Calculated properties

Task: estimate the PBEsol result for diffusion of the pair of substitutional Sb and a vacancy on Si sites along the (103)[010] symmetric tilt grain boundary in C11b MoSi2 (remark: not checked against measurements).
Answer: E_seg relative to the same defect in bulk MoSi2 (negative = bound) -1.28 eV